First-principles data

Crystal & Theory & Interface energy [J/m²] \\
\hline
ScSb on AlGaN2(0001) & DFT-r2SCAN & -0.27 \\
CoSi2 on CdZnTe2(001) & DFT-r2SCAN & 1.32 \\
LaRh2 on ZnO(000-1) & DFT-r2SCAN & -2.26 \\
IrTe2 on 3C-SiC(001) & DFT-r2SCAN & 1.63 \\
NbO on 3C-SiC(001) & DFT-r2SCAN & -0.52 \\
ScSi on AlSb(110) & DFT-r2SCAN & 0.74 \\
NiSi on AlGaN2(000-1) & DFT-r2SCAN & 1.35 \\
WSi2 on N-terminated diamond(111) & DFT-r2SCAN & 5.53 \\
Fe3Ge on Ge(001) & DFT-r2SCAN & 1.97 \\
VP4 on F-terminated diamond(001) & DFT-r2SCAN & -3.28 \\
WGe2 on Ge(001) & DFT-r2SCAN & 1.14 \\
CoSi on Si(111), with segregated Ge & DFT-r2SCAN & 1.51 \\
WB on c-BN(001) & DFT-r2SCAN & 4.69 \\
Ni3Sn4 on ZnO(10-10) & DFT-r2SCAN & 1.14 \\
ScZn12 on 6H-SiC(0001) & DFT-r2SCAN & 1.66 \\
Ho on β-Ga2O3(001) & DFT-r2SCAN & -6.55 \\
NbSn2 on AlN(10-10) & DFT-r2SCAN & 2.21 \\
PdIn on InGaP2(110) & DFT-r2SCAN & 0.74 \\
NbO on SiGe(001) & DFT-r2SCAN & 0.20 \\
PdSn3 on AlN(000-1) & DFT-r2SCAN & 1.79 \\
Sn on N-terminated diamond(001) & DFT-r2SCAN & 3.61 \\
Ho on 6H-SiC(000-1) & DFT-r2SCAN & 0.70 \\
RhAs on Cd2SeTe(001) & DFT-r2SCAN & 0.90 \\
Ti5Si3 on GaN(10-10) & DFT-r2SCAN & 0.67 \\
ZrSi2 on GaAs(110) & DFT-r2SCAN & 0.68 \\
YB12 on Si(111) & DFT-r2SCAN & 1.54 \\
CaSi on GaN(0001) & DFT-r2SCAN & 0.41 \\
RhGe on AlN(10-10) & DFT-r2SCAN & 2.48 \\
ErSb on diamond(001) & DFT-r2SCAN & 4.68 \\
SrVO3 on 6H-SiC(000-1) & DFT-r2SCAN & -2.59 \\
Ni2Si on AlSb(110) & DFT-r2SCAN & 0.85 \\
CoSn2 on GaN(10-10) & DFT-r2SCAN & 1.58 \\